DFT-r2SCAN gives monoclinic KGaGeSe2S2 [C2] an average bond length from S to its 2 closest atoms of 2.267 angstrom and an average bond length from Se to its 2 closest atoms of 2.398 angstrom.

DFT-r2SCAN predicts that monoclinic Li2Ba2ZrSeS4 [C2/m] has an average bond length from S to its 2 closest atoms of 2.504 angstrom and an average bond length from Se to its 2 closest atoms of 2.485 angstrom.

DFT-HSE06 predicts that monoclinic Ga4Se5S [Cm] has an average bond length from S to its 2 closest atoms of 2.342 angstrom and an average bond length from Se to its 2 closest atoms of 2.403 angstrom.

DFT-HSE06 predicts that monoclinic Ba2Mg4Se5S [C2] has an average bond length from S to its 2 closest atoms of 2.520 angstrom and an average bond length from Se to its 2 closest atoms of 2.608 angstrom.

DFT-r2SCAN gives triclinic Sr2Ga2Al2Te5S3 [P1] an average bond length from S to its 2 closest atoms of 2.302 angstrom.

DFT-r2SCAN predicts that orthorhombic KAuSeS [Pmc21] has an average bond length from S to its 2 closest atoms of 2.387 angstrom.

DFT-r2SCAN gives orthorhombic K2Au2Se3S [Amm2] an average bond length from S to its 2 closest atoms of 2.397 angstrom.

DFT-HSE06 predicts that triclinic Al4Se5S [P1] has an average bond length from S to its 2 closest atoms of 2.314 angstrom.

HSE06+D3 predicts that HP1-silicon(IV) sulfide has an average bond length from S to its 2 closest atoms of 2.128 angstrom.

DFT-r2SCAN gives monoclinic Si2SeS3 [C2] an average bond length from S to its 2 closest atoms of 2.140 angstrom and an average bond length from Se to its 2 closest atoms of 2.276 angstrom.

DFT-r2SCAN predicts that orthorhombic Rb2K2Au4SeS3 [Imm2] (remark: doubtful: two programs disagree under PBEsol) has an average bond length from S to its 2 closest atoms of 2.320 angstrom.

DFT-r2SCAN predicts that monoclinic Na2Pt2P2SO7 [Cm] has an average bond length from S to its 2 closest atoms of 2.142 angstrom and an average bond length from O to its 2 closest atoms of 1.815 angstrom.

HSE06+D3 predicts that monoclinic SiSeS [P21] has an average bond length from S to its 2 closest atoms of 2.134 angstrom and an average bond length from Se to its 2 closest atoms of 2.270 angstrom.

DFT-r2SCAN predicts that Ba2Ag2SO3 [Fmmm] has an average bond length from S to its 2 closest atoms of 2.352 angstrom.